Computed values

Ni2PtMo in I-4m2, tetragonal; PBEsol+DMFT; largest local d moment surviving at long times in the paramagnet: 0.225 μ_B; largest equal-time local magnetic moment of any d shell: 1.804 μ_B; mass enhancement m*/m: 1.300
MnCo4Al5 in P4/mmm, (110) surface, 8.0 Å film; PBEsol+DMFT; largest local d moment surviving at long times in the paramagnet: 3.326 μ_B; largest equal-time local magnetic moment of any d shell: 3.502 μ_B
CuPd5Ti2 in I4/mmm, tetragonal; PBEsol+DMFT; largest local d moment surviving at long times in the paramagnet: 0.502 μ_B; largest equal-time local magnetic moment of any d shell: 1.650 μ_B; mass enhancement m*/m: 1.391
WMnGa2O8 in Cmmm, orthorhombic, neutral native oxygen interstitial (O_{i}), 24-atom supercell; PBEsol+DMFT; largest local d moment surviving at long times in the paramagnet: 2.955 μ_B; largest equal-time local magnetic moment of any d shell: 3.155 μ_B
PtNi3V2Si6 in Fmm2, orthorhombic; PBEsol+DMFT; largest local d moment surviving at long times in the paramagnet: 0.701 μ_B; largest equal-time local magnetic moment of any d shell: 2.020 μ_B; mass enhancement m*/m: 1.497
cubic Laves phase Co2Ti; PBEsol+DMFT; largest local d moment surviving at long times in the paramagnet: 0.224 μ_B; largest equal-time local magnetic moment of any d shell: 1.633 μ_B
MnCsCl3 in Pm-3m, cubic, neutral chlorine-on-manganese antisite (Cl_{Mn}), 30-atom supercell; PBEsol+DMFT; largest local d moment surviving at long times in the paramagnet: 4.840 μ_B; largest equal-time local magnetic moment of any d shell: 4.856 μ_B
BiNi2S in Pmma, orthorhombic; PBEsol+DMFT; largest local d moment surviving at long times in the paramagnet: 0.062 μ_B; largest equal-time local magnetic moment of any d shell: 0.991 μ_B; mass enhancement m*/m: 1.234
CoFe6Si in P4/mmm, tetragonal; PBEsol+DMFT; largest local d moment surviving at long times in the paramagnet: 2.106 μ_B; largest equal-time local magnetic moment of any d shell: 2.462 μ_B
Ru2VSi in P4/mmm, tetragonal; PBEsol+DMFT; largest local d moment surviving at long times in the paramagnet: 0.501 μ_B; largest equal-time local magnetic moment of any d shell: 1.855 μ_B
VZrHfTe4Se2 in P1, triclinic; PBEsol+DMFT; largest local d moment surviving at long times in the paramagnet: 1.691 μ_B; largest equal-time local magnetic moment of any d shell: 2.332 μ_B; mass enhancement m*/m: 2.603
ordered FeCoSi0.75Ge0.25 in Pm, monoclinic; PBEsol+DMFT; largest local d moment surviving at long times in the paramagnet: 1.773 μ_B; largest equal-time local magnetic moment of any d shell: 2.282 μ_B; mass enhancement m*/m: 2.917
Heusler GaCo2Nb; PBEsol+DMFT; largest local d moment surviving at long times in the paramagnet: 0.550 μ_B; largest equal-time local magnetic moment of any d shell: 1.695 μ_B; mass enhancement m*/m: 2.001
Ti2Mo2S7Te in P3m1; PBEsol+DMFT; largest local d moment surviving at long times in the paramagnet: 0.312 μ_B; largest equal-time local magnetic moment of any d shell: 1.738 μ_B
Cr4SrSe8 in R-3m, rhombohedral, niobium substitutional on chromium (Nb_{Cr}) (site 1 of 2), sublattice concentration 1/8; PBEsol+DMFT; largest local d moment surviving at long times in the paramagnet: 3.060 μ_B; largest equal-time local magnetic moment of any d shell: 3.311 μ_B
Mn3GeC in R-3m, rhombohedral; PBEsol+DMFT; largest local d moment surviving at long times in the paramagnet: 2.772 μ_B; largest equal-time local magnetic moment of any d shell: 3.149 μ_B
GaS in R-3m, rhombohedral, titanium substitutional on gallium (Ti_{Ga}), sublattice concentration 1/14; PBEsol+DMFT; largest local d moment surviving at long times in the paramagnet: 0.972 μ_B; largest equal-time local magnetic moment of any d shell: 1.525 μ_B
BaRh2GeP in I4mm; PBEsol+DMFT; largest local d moment surviving at long times in the paramagnet: 0.000 μ_B; largest equal-time local magnetic moment of any d shell: 1.190 μ_B; mass enhancement m*/m: 1.043
CoGeO3 in C2/c, monoclinic, neutral germanium-on-cobalt antisite (Ge_{Co}) (site 2 of 2), 40-atom supercell; PBEsol+DMFT; largest local d moment surviving at long times in the paramagnet: 2.886 μ_B; largest equal-time local magnetic moment of any d shell: 2.907 μ_B
Mo3Mg2O8 in P63mc, hexagonal, zinc substitutional on molybdenum (Zn_{Mo}), sublattice concentration 1/6; PBEsol+DMFT (remark: doubtful: a label or description may not fit the structure that was computed); largest local d moment surviving at long times in the paramagnet: 0.061 μ_B; largest equal-time local magnetic moment of any d shell: 1.587 μ_B
Pd7Ca in Fm-3m, cubic, neutral missing calcium atom (v_{Ca}), 32-atom supercell; PBEsol+DMFT; largest local d moment surviving at long times in the paramagnet: 0.125 μ_B; largest equal-time local magnetic moment of any d shell: 0.691 μ_B
Ga3MnCa3Ge2, (10-10) slab, thickness t ≈ 12 Å (ordered-cell indices), Mg substitution at the outermost Ca sites; PBEsol+DMFT; largest local d moment surviving at long times in the paramagnet: 3.162 μ_B; largest equal-time local magnetic moment of any d shell: 3.357 μ_B
Cr2NbSe6 in C2/m, monoclinic, neutral missing chromium atom (v_{Cr}), 27-atom supercell; PBEsol+DMFT; largest local d moment surviving at long times in the paramagnet: 3.014 μ_B; largest equal-time local magnetic moment of any d shell: 3.284 μ_B
Ir8Mn in I4/mmm, tetragonal, nickel substitutional on iridium (Ni_{Ir}) (next to 10 Ir and 2 Mn), sublattice concentration 1/24; PBEsol+DMFT; largest local d moment surviving at long times in the paramagnet: 1.297 μ_B; largest equal-time local magnetic moment of any d shell: 2.435 μ_B